Task: estimate the r²SCAN result for the BaCuSeF(100) surface (P4/nmm) (d_slab = 8.3 Å).
Answer: surface energy 0.46 J m-2

Task: estimate the MS1 result for Ca3In2As4 (C2/m).
Answer: orientationally averaged effective hole mass (harmonic average) 0.277 m_0